Calculated properties

a-SiO2 (4.1 OH/nm²), reaction O-H* + CoCp(CO)2 → O-Co(CO)2* + CpH (CoCp(CO)2 = dicarbonyl(cyclopentadienyl)cobalt) at a full inhibitor layer of acetic acid (bound by AcOH + OH* → C2H3O2* + H2O; 3.4 per nm²), 1.45 nm² supercell | r²SCAN+rVV10 (remark: not checked against measurements; one patch of a glass that a learned potential made; the slab has a lower form) | ΔE, separated reactants → adsorbed products 1.39 eV | energy of the separated products relative to the separated reactants 1.54 eV
hydroxylated hexagonal La2O3(0001), with 10.0 OH per nm², reaction MoO2Cl2 → MoO2Cl* + Cl*, 1.20 nm² cell | r²SCAN+rVV10 (remark: this method missed its lab check on barriers; a higher saddle may lie on the way; an unconfirmed saddle; includes a surface proton's move; other bonds change too; the slab has a lower form; the surface has many forms, and lower ones may exist) | transition-state energy relative to the adsorbed state 0.12 eV
clean tungsten (110) surface, MoCl5 adsorbed on a full inhibitor layer of pinacolborane (bound by HBpin → BC6H12O2* + ½ H2; 2.7 per nm²), 1.48 nm² supercell | r²SCAN+rVV10 (remark: not checked against measurements; it binds more strongly between the inhibitors; the adsorbed precursor is ionized, so this holds only at about one per cell) | adsorption energy for molecular (undissociated) adsorption, negative if favourable -2.22 eV
clean (100)-oriented TiN surface, reaction Ru(tmm)(CO)3 → Ru(tmm)(CO)2* + CO* (Ru(tmm)(CO)3 = tricarbonyl(trimethylenemethane)ruthenium) at a full inhibitor layer of iodoethane (bound by EtI → C2H5* + I*; 1.7 per nm²), less one molecule per cell,, at a gas pressure of 10 Pa, in a 1.78 nm² simulation cell | transition-state theory on rev-vdW-DF2//r²SCAN+rVV10 (remark: not checked against measurements; an unconfirmed saddle; its electronic state is in doubt; the product can fall back, so it assumes a further step that takes 1 s; with estimated vibrations) | lg(r_net / s⁻¹) per site, competing pathways excluded, T = 150 °C -0.4 | lg(r_net / s⁻¹) per site, competing pathways excluded, T = 250 °C -0.9 | lg(r_net / s⁻¹) per site, competing pathways excluded, T = 350 °C -2.5
clean copper (111) surface, reaction Ru(EtCp)(dmpd) → C14H19Ru* + H* (by C-H scission; Ru(EtCp)(dmpd) = (2,4-dimethylpentadienyl)(ethylcyclopentadienyl)ruthenium) at a full inhibitor layer of butanethiol (bound by BuSH → C4H9S* + ½ H2; 6.1 per nm²), 1.48 nm² supercell | rev-vdW-DF2//r²SCAN+rVV10 (remark: not checked against measurements; a surface atom is drawn up, over an unknown barrier; from a constrained structure, not a true saddle; includes a rearrangement of the surface; the inhibitors move aside, over an unknown barrier) | TS energy relative to separated reactants 3.74 eV | transition-state energy relative to the adsorbed state 4.13 eV | change in transition-state energy due to the inhibitor (inhibited − uninhibited, most favorable site on each) 3.40 eV
clean distorted cubic-phase TaN(100), reaction Hf(NMe2)4 → Hf(NMe2)3* + NMe2* (Hf(NMe2)4 = tetrakis(dimethylamido)hafnium) at a full inhibitor layer of ethanol (bound by EtOH → C2H5O* + ½ H2; 7.8 per nm²), 1.54 nm² supercell | r²SCAN+rVV10 (remark: not checked against measurements; a structure isn't fully relaxed; from a constrained structure, not a true saddle; its electronic state is in doubt; the ideal slab's distortion is peculiar to this cell; the inhibitors move aside, over an unknown barrier) | TS energy relative to separated reactants 3.97 eV | transition-state energy relative to the adsorbed state 4.55 eV | change in transition-state energy due to the inhibitor (inhibited − uninhibited, most favorable site on each) 7.30 eV
clean molybdenum (110) surface, reaction Mo(cht)(CO)3 → Mo(cht)(CO)2* + CO* (Mo(cht)(CO)3 = tricarbonyl(cycloheptatriene)molybdenum) at a full inhibitor layer of acetic acid (bound by AcOH → C2H3O* + O* + ½ H2; 3.9 per nm²), at a gas pressure of 10 Pa, in a 1.54 nm² simulation cell | transition-state theory on r²SCAN+rVV10 (remark: not checked against measurements; a spectator ligand has slipped on or left its metal; a structure isn't fully relaxed; from a constrained structure, not a true saddle; the top may be a constrained point on the way into the layer; with estimated vibrations) | log10 of the rate constant of the reverse reaction in s⁻¹ at 250 °C 2.5
hydroxylated (0001) face of hexagonal wurtzite ZnO with OH in bridging positions at 5.6 groups per nm², reaction O-H* + HfCl4 → O-HfCl3* + HCl at a full inhibitor layer of butanethiol (bound by BuSH + OH* → C4H9S* + H2O; 5.5 per nm²), less one molecule per cell,, at a gas pressure of 10 Pa, in a 1.44 nm² simulation cell | transition-state theory on ωB97M-V//r²SCAN+rVV10 (remark: not checked against measurements; from a constrained structure, not a true saddle; other bonds change too; the polar slab has an unscreened field; the top may be a constrained point on the way into the layer; with estimated vibrations) | lg(r_net / s⁻¹) per site, competing pathways excluded, T = 150 °C 2.2 | lg(r_net / s⁻¹) per site, competing pathways excluded, T = 250 °C 1.6 | lg(r_net / s⁻¹) per site, competing pathways excluded, T = 350 °C 1.2
hydroxylated monoclinic ZrO2(-111), with 4.5 bridging OH per nm², carrying the product of O-H* + RuCpEt(CO)2 → O-RuEt(CO)2* + CpH, reaction RuEt(CO)2* + H2 → RuH(CO)2* + C2H6, at a gas pressure of 10 Pa, in a 1.33 nm² simulation cell | transition-state theory on optB88-vdW//r²SCAN+rVV10 (remark: not checked against measurements; the reference surface relaxed to a lower form) | Arrhenius activation energy for desorption of the gaseous product at 250 °C 0.29 eV | lg(k_des/s⁻¹) for gaseous product desorption, T = 250 °C 11.5
clean (110)-oriented NiAl surface, reaction [C4H9S]* + Ru(EtCp)2 → EtCp* + [C4H9S]Ru(EtCp) (Ru(EtCp)2 = bis(ethylcyclopentadienyl)ruthenium) at a full inhibitor layer of butanethiol (bound by BuSH → C4H9S* + ½ H2; 6.5 per nm²), 0.92 nm² supercell | r²SCAN+rVV10 (remark: not checked against measurements; a surface atom is drawn up, over an unknown barrier; an inhibitor lifts off the surface, over an unknown barrier; crowded by its periodic images; from a constrained structure, not a true saddle) | transition-state energy relative to the adsorbed state 5.45 eV
Si(110), with one H on each top Si atom, reaction Si3H8 → SiH2(SiH3)* + SiH3* (opening one of the surface's Si-Si bonds), 1.25 nm² cell, gas at 10 Pa | transition-state theory on optB88-vdW//r²SCAN+rVV10 (remark: r2SCAN+rVV10 missed its lab check on sticking probabilities; with estimated vibrations) | lg(r_net / s⁻¹) per site, competing pathways excluded, T = 150 °C -30.9 | lg(r_net / s⁻¹) per site, competing pathways excluded, T = 250 °C -25.1 | lg(r_net / s⁻¹) per site, competing pathways excluded, T = 350 °C -21.1 | lg(r_net / s⁻¹) per site, competing pathways excluded, T = 450 °C -18.5
MoF6-reacted amorphous MoO3 (4.1 OH/nm², molybdenum native-oxide model), i.e. after O-H* + MoF6 → O-MoF5* + HF, reaction MoF5* + H2 → MoHF4* + HF, 1.46 nm² supercell | optB88-vdW//r²SCAN+rVV10 (remark: not checked against measurements; from a constrained structure, not a true saddle; one patch of a glass that a learned potential made; the precursor's own reaction is doubtful) | transition-state energy relative to the adsorbed state 1.63 eV | TS energy relative to separated reactants 1.52 eV
a-HfO2 (6.7 OH/nm²), reaction [C6H6N]* + Hf(NO3)4 → NO3* + [C6H6N]Hf(NO3)3 at a full inhibitor layer of aniline (bound by aniline + OH* → C6H6N* + H2O; 4.2 per nm²), less one molecule per cell,, at a gas pressure of 10 Pa, in a 1.19 nm² simulation cell | transition-state theory on optB88-vdW//r²SCAN+rVV10 (remark: not checked against measurements; from a constrained structure, not a true saddle; in the adsorbed product the ligand only bridges to the surface; one patch of a glass that a learned potential made; with estimated vibrations) | lg(r_net / s⁻¹) per site, competing pathways excluded, T = 150 °C -3.5 | lg(r_net / s⁻¹) per site, competing pathways excluded, T = 250 °C -3.6 | lg(r_net / s⁻¹) per site, competing pathways excluded, T = 350 °C -3.6
bare Co(0001), reaction [C3H9O3Si]* + Ru(tmm)(CO)3 → [C3H9O3Si]Ru(tmm)(CO)2* + CO (Ru(tmm)(CO)3 = tricarbonyl(trimethylenemethane)ruthenium) at a full inhibitor layer of trimethoxy(propyl)silane (bound by Si(nPr)(OMe)3 → SiC6H15O3* + ½ H2; 1.4 per nm²), 1.47 nm² cell | optB88-vdW//r²SCAN+rVV10 (remark: not checked against measurements; from a constrained structure, not a true saddle; the true top may be higher) | TS energy relative to separated reactants 1.77 eV | transition-state energy relative to the adsorbed state 2.44 eV
clean ruthenium (0001) surface, reaction Ru(acac)3 → Ru(acac)2* + acac* (Ru(acac)3 = tris(acetylacetonato)ruthenium) at a full inhibitor layer of aniline (bound by aniline → C6H6N* + ½ H2; 1.9 per nm²), less one molecule per cell,, at a gas pressure of 10 Pa, in a 1.57 nm² simulation cell | transition-state theory on rev-vdW-DF2//r²SCAN+rVV10 (remark: not checked against measurements; its electronic state is in doubt; the product can fall back, so it assumes a further step that takes 1 s; with estimated vibrations) | lg(r_net / s⁻¹) per site, competing pathways excluded, T = 150 °C -6.6 | lg(r_net / s⁻¹) per site, competing pathways excluded, T = 250 °C -5.0 | lg(r_net / s⁻¹) per site, competing pathways excluded, T = 350 °C -3.9
bare Cu(111) as against amorphous InGaZnO4 with 6.9 × 10¹⁴ OH/cm², initial uptake of methoxo(methyl)bis(methylcyclopentadienyl)hafnium with no inhibitor, at 10 Pa precursor | transition-state theory on r²SCAN+rVV10 (no better than guessing on published processes) (remark: this method missed its lab check on sticking probabilities; first steps on ideal surfaces, not a film's selectivity; one patch of a glass that a learned potential made; the limits are for a further step that takes 1 s or no time; the slab has a lower form; this approach missed its lab check on selectivity; uptake on Cu(111) may be too high) | lower bound on log10 of the ratio of uptake rates, Cu(111) to InGaZnO4, at 150 °C -5.3 | lower bound on log10 of the ratio of uptake rates, Cu(111) to InGaZnO4, at 250 °C -5.9 | lower bound on log10 of the ratio of uptake rates, Cu(111) to InGaZnO4, at 350 °C -5.7 | log10(uptake rate on Cu(111) / uptake rate on InGaZnO4) at 150 °C, upper limit -0.1 | log10(uptake rate on Cu(111) / uptake rate on InGaZnO4) at 250 °C, upper limit -0.9 | log10(uptake rate on Cu(111) / uptake rate on InGaZnO4) at 350 °C, upper limit -1.4